Calculated properties

formula; system; functional; remark; result
amorphous Ga-Zn oxide (Ga:Zn = 5:1); "Zn atom (neighbours O at 1.89, 1.91 and 1.93 Å; nearest metal Ga at 2.97 Å; 2.3 Å from the defect) at an O vacancy (charge +1; the missing O was bonded to 1 Ga and 2 Zn; nearest metals Ga at 1.9 Å, Zn at 2.3 Å, Zn at 2.5 Å, Ga at 3.3 Å and Ga at 3.5 Å)"; HSE06 on r²SCAN geometries; "a learned potential made the glass; this form is never the stable one in HSE06"; "integrated s spin density within the atom's PAW sphere 0.006 electrons; p component of the local spin magnetization in the PAW sphere 0.010 electrons; local d spin magnetization in the PAW sphere 0.005 electrons"
InGaZnO4 in a low-density amorphous state at 5.24 g/cm³; "Ga atom (neighbours O at 1.82, 1.83 and 1.83 Å; nearest metal Zn at 2.77 Å; 1.51 Å from the defect) with the most spin in its sphere at an O vacancy (charge +1; the missing O was bonded to 1 Ga and 2 Zn; nearest metals Ga at 1.5 Å, Zn at 1.8 Å, Zn at 2.1 Å, Zn at 3.4 Å and Ga at 3.6 Å)"; LAK on r²SCAN geometries; "a learned potential made the glass; this form is never the stable one in HSE06"; "integrated s spin density within the atom's PAW sphere 0.050 electrons; p component of the local spin magnetization in the PAW sphere 0.073 electrons; local d spin magnetization in the PAW sphere 0.014 electrons"
amorphous In-Ga-Zn oxide (In:Ga:Zn = 1:3:2); "Ga atom (neighbours O at 1.83, 1.83, 1.87 and 1.88 Å; nearest metal Zn at 3.00 Å; 3.16 Å from the defect) at an O vacancy holding two H (charge +1; as two H on metals; the missing O was bonded to 1 In, 1 Ga and 2 Zn; nearest metals Ga at 1.7 Å, Zn at 1.9 Å, Zn at 2.3 Å, In at 2.8 Å and Zn at 3.5 Å)"; HSE06 on r²SCAN geometries; "a learned potential made the glass; this form is never the stable one in HSE06"; "integrated s spin density within the atom's PAW sphere -0.001 electrons; p component of the local spin magnetization in the PAW sphere -0.001 electrons; local d spin magnetization in the PAW sphere 0.001 electrons"
amorphous indium gallium oxide with an atomic In:Ga ratio of 1:1; "O atom (neighbours Ga at 2.00 Å (which has 4 O), Ga at 2.12 Å (5 O), In at 2.21 Å (5 O), In at 2.32 Å (6 O); 2.07 Å from the defect) at an O vacancy (charge +1; the missing O was bonded to 3 In and 1 Ga; nearest metals Ga at 2.1 Å, In at 2.1 Å, In at 2.3 Å, In at 2.5 Å and Ga at 3.3 Å)"; HSE06 on r²SCAN geometries; "a learned potential made the glass; this form is never the stable one in HSE06"; "integrated s spin density within the atom's PAW sphere 0.008 electrons; p component of the local spin magnetization in the PAW sphere 0.038 electrons"
amorphous oxide with a metal composition of In:Ga:Zn = 2:3:1; "In atom (neighbours O at 2.10, 2.12, 2.14, 2.17 and 2.23 Å; nearest metal Ga at 3.15 Å; 2.13 Å from the defect) at an O vacancy (charge +1; the missing O was bonded to 1 In and 2 Ga; nearest metals Ga at 1.7 Å, In at 2.1 Å, Ga at 2.3 Å, Ga at 3.2 Å and Ga at 3.7 Å)"; LAK on r²SCAN geometries; "a learned potential made the glass; this form is never the stable one in HSE06"; "integrated s spin density within the atom's PAW sphere 0.011 electrons; p component of the local spin magnetization in the PAW sphere 0.014 electrons; local d spin magnetization in the PAW sphere 0.009 electrons"
amorphous indium gallium oxide with an atomic In:Ga ratio of 1:5; "Ga atom (neighbours O at 1.88, 1.90, 1.98, 1.98 and 2.01 Å; nearest metal Ga at 2.88 Å; 4.74 Å from the defect) at an O vacancy holding one H (charge 0; as H on metal; the missing O was bonded to 3 Ga; nearest metals Ga at 1.9 Å, Ga at 1.9 Å, Ga at 2.0 Å, Ga at 3.1 Å and Ga at 3.6 Å)"; LAK on r²SCAN geometries; "a learned potential made the glass; this form is never the stable one in HSE06"; "integrated s spin density within the atom's PAW sphere 0.002 electrons; p component of the local spin magnetization in the PAW sphere 0.001 electrons; local d spin magnetization in the PAW sphere 0.000 electrons"
amorphous oxide with a metal composition of In:Ga:Zn = 1:1:4; "Zn atom (neighbours O at 1.93, 1.95, 2.01 and 2.19 Å; nearest metal Zn at 2.70 Å; 2.62 Å from the defect) at interstitial H (charge 0; as H on metal; nearest metals Zn at 1.8 Å, Zn at 2.0 Å, In at 2.4 Å, Zn at 2.6 Å and In at 3.0 Å)"; HSE06 on r²SCAN geometries; "a learned potential made the glass; the structure isn't a minimum in HSE06; this form is never the stable one in HSE06"; "integrated s spin density within the atom's PAW sphere -0.003 electrons; p component of the local spin magnetization in the PAW sphere -0.003 electrons; local d spin magnetization in the PAW sphere 0.002 electrons"
amorphous gallium zinc oxide with an atomic Ga:Zn ratio of 1:1; "Ga atom (neighbours O at 1.83 and 1.89 Å; H at 1.56 Å; nearest metal Zn at 2.54 Å; 1.56 Å from the defect) with the most spin in its sphere at an O vacancy holding one H (charge 0; as H on metal; the missing O was bonded to 1 Ga and 2 Zn; nearest metals Ga at 1.6 Å, Zn at 1.7 Å, Zn at 2.3 Å, Ga at 3.2 Å and Ga at 3.4 Å)"; LAK on r²SCAN geometries; "a learned potential made the glass; this form is never the stable one in HSE06"; "integrated s spin density within the atom's PAW sphere 0.039 electrons; p component of the local spin magnetization in the PAW sphere 0.114 electrons; local d spin magnetization in the PAW sphere 0.013 electrons"